1. defect chalcopyrite cadmium gallium telluride: r2SCAN+rVV10 formation energy from the elements -0.44 eV per atom
2. orthorhombic PrS3Sc (Pnma): r2SCAN+rVV10 formation energy from the elements -2.34 eV per atom
3. monoclinic MnO6RhSm2 (P21/c): DFT (r2SCAN) formation energy from the elements -2.69 eV per atom
4. Sr2PtN2 (I4/mmm): r2SCAN+rVV10 formation energy from the elements -0.79 eV per atom
5. monoclinic As3Ga5Te3 (Cm): rev-vdW-DF2 formation energy from the elements -0.29 eV per atom
6. orthorhombic Al4CoSr (Pmma): DFT (r2SCAN) formation energy from the elements -0.36 eV per atom
7. orthorhombic AsSc2Se (Imma): DFT (r2SCAN) formation energy from the elements -1.75 eV per atom
8. monoclinic Bi4O4Se3 (Cm): DFT (r2SCAN) formation energy from the elements -0.90 eV per atom
9. hexagonal Ca2CuMg2P3 (P63/mmc): r2SCAN+rVV10 formation energy from the elements -1.07 eV per atom
10. tetragonal C4Ta3Zr (I4/mmm): DFT (r2SCAN) formation energy from the elements -0.78 eV per atom
11. tetradymite (Bi2STe2) (R-3m): r2SCAN+D4 formation energy from the elements -0.34 eV per atom
12. hexagonal Ba3BiN (P63/mmc): r2SCAN+rVV10 formation energy from the elements -1.09 eV per atom
13. Bi24V2O41 (P222): DFT (r2SCAN) formation energy from the elements -1.45 eV per atom
14. orthorhombic CdCsLaTe3 (Cmcm): r2SCAN+rVV10 formation energy from the elements -1.37 eV per atom
15. cubic Ba6O8Th (Fm-3m): DFT (r2SCAN) formation energy from the elements -3.02 eV per atom
16. cubic MnN (manganese mononitride) (F-43m): DFT (r2SCAN) formation energy from the elements -0.44 eV per atom
17. hexagonal CSbZr2 (P63/mmc): DFT (r2SCAN) formation energy from the elements -0.91 eV per atom
18. rhombohedral InNbNi2O6 (R3): r2SCAN+U formation energy from the elements -2.02 eV per atom
19. hexagonal Al3NZr5 (P63/mcm): DFT (r2SCAN) formation energy from the elements -0.80 eV per atom
20. monoclinic Hf3ScSi4 (Pm): DFT (r2SCAN) formation energy from the elements -0.85 eV per atom
21. Bi3GaSe6 (R3m): r2SCAN+rVV10 formation energy from the elements -0.43 eV per atom
22. Bi2GeTe4 (R-3m): rev-vdW-DF2 formation energy from the elements -0.18 eV per atom [lab value: formation enthalpy = -114 kJ/mol]
23. trigonal Ca3O11Ta6 (P-3m1): r2SCAN+rVV10 formation energy from the elements -2.79 eV per atom
24. orthorhombic GePb3S4 (Pmn21): r2SCAN+rVV10 formation energy from the elements -0.55 eV per atom